Calculated properties

## Cr2Am(P2O7)2 (space group P-1)
r2SCAN+U shifted to the HSE06 gap results
refractive index at long wavelengths: 1.84
electronic permittivity: 3.38
refractive index at 589 nm: 1.75
birefringence at long wavelengths: 0.162
birefringence at 589 nm: 0.449
onset of direct absorption at 1 per μm: 1.82 eV

## CuCoPdO4 (space group Imma)
r2SCAN+U shifted to the HSE06 gap results
refractive index at long wavelengths: 3.56
electronic permittivity: 12.6
refractive index at 589 nm: 3.80
birefringence at long wavelengths: 0.287
birefringence at 589 nm: 0.639
onset of direct absorption at 1 per μm: 1.47 eV

## C14H10ClN3Pt (space group C2/c)
r2SCAN+rVV10 shifted to the HSE06 gap results
refractive index at long wavelengths: 2.06
electronic permittivity: 4.25
refractive index at 589 nm: 2.25
birefringence at long wavelengths: 0.737
birefringence at 589 nm: 1.030
onset of direct absorption at 1 per μm: 2.64 eV

## TcI2F2 (space group Immm)
r2SCAN+rVV10 shifted to the HSE06 gap results
refractive index at long wavelengths: 2.50
electronic permittivity: 6.25
refractive index at 589 nm: 2.80
birefringence at long wavelengths: 0.807
birefringence at 589 nm: 1.155
onset of direct absorption at 1 per μm: 1.96 eV